DFT results

With DFT-LDA, we obtain for GaAs (I4mm) a density of states within about 0.2 eV of the Fermi energy of 0.404 states/eV per atom, a mean carrier speed at the Fermi energy of 8.693 10⁵ m/s, a direction-averaged Drude plasma frequency of 7.032 eV, a Drude ħω_p (ab-plane component) of 8.198 eV, a Drude plasma energy ħω_p along the c axis of 3.730 eV and an orientation-averaged ρλ product of 10.36 10⁻¹⁶ Ω m².
With r2SCAN meta-GGA, we obtain for W3V (Fm-3m) a density of 16.43 g/cc, a nearest-neighbor distance averaged over all atoms of 2.704 Å, an a of 6.244 Å and a mean distance between the vanadium site and the 8 closest atoms of 2.704 Å.
Calculations on Li5HF4 (R-3m) (+3% biaxial strain in the (0001) plane, other dimensions held) with PET-MAD-S 1.6 (machine-learned potential) yield an energy difference ΔE with respect to the unstrained lattice of 7.021 meV atom⁻¹ and an average in-plane stress (σxx + σyy)/2 (tensile > 0) of 4.397 GPa.
With HISS, we obtain for Fe9Ge (C2/m) (at 10 GPa) a density of states within about 0.2 eV of the Fermi energy of 0.325 states/eV per atom, a DOS spin polarization near EF of -42.12 % and a max. atomic spin moment ms of 2.946 Bohr magnetons.
With HISS+SOC, we obtain for TiPtGe (P-6m2) a density of states within about 0.2 eV of the Fermi energy of 0.206 states/eV per atom and a mean carrier speed at the Fermi energy of 3.210 10⁵ m/s.
Calculations on WSTe (F-43m) (on the lattice of SnSTe) with HSE06 hybrid DFT yield a density of states within about 0.4 eV of the Fermi energy of 0.658 states/eV per atom.
With mBEEF, we obtain for Rh2ZnIn (P4/mmm) an atomic volume of 14.8 Å3/atom.
Calculations on Na3Hg2In3Te8 (P-4) with PBE0 yield a theoretical smallest direct gap of 1.845 eV.
Calculations on CdZn3O4 (P-4m2) (+1% uniaxial strain along [001], other dimensions held) with MACE-MPA-0 (machine-learned potential) yield an energy difference ΔE with respect to the unstrained lattice of 0.583 meV atom⁻¹ and a uniaxial stress (tension positive) of 1.388 GPa.
With r2SCAN meta-GGA, we obtain for NaMg2AlS4 (I-42m) (+1.2% biaxial strain in the (100) plane) a lowest Γ-point phonon frequency excluding acoustic modes (imaginary reported as negative) of 115.4 1/cm, a mean electronic dielectric constant ε∞ of 3.724 and an orientationally averaged refractive index in the long-wavelength limit of 1.930.
With r2SCAN meta-GGA, we obtain for MnPtCoNi5 (P4/mmm) an E_form of -0.12 eV per atom.
Calculations on TiGe (Cmcm) with WC yield a density of states within about 0.4 eV of the Fermi energy of 0.559 states/eV per atom.
With DFT (PBEsol), we obtain for β-NbNO (+1.5% biaxial strain in the (010) plane, other dimensions held) a lowest Γ-point phonon frequency excluding acoustic modes (imaginary reported as negative) of 154.7 1/cm, a mean electronic dielectric constant ε∞ of 10.59 and an orientationally averaged refractive index in the long-wavelength limit of 3.254.
Calculations on TaWMo2S8 (P3m1) with r2SCAN+D3(BJ) yield an atomic volume of 18.3 Å3/atom.
Calculations on AgGaSe2 (P-4m2) with SevenNet-l3i5 (machine-learned potential) yield an E_form of -0.43 eV per atom. Measurements on AgGaSe2 (I-42d) find a formation enthalpy of -239.4 kJ/mol (298 K, EMF).
Calculations on Re2MoS3Se2Te (Cm) with r2SCAN+D3(BJ) yield an E_form of -0.48 eV per atom.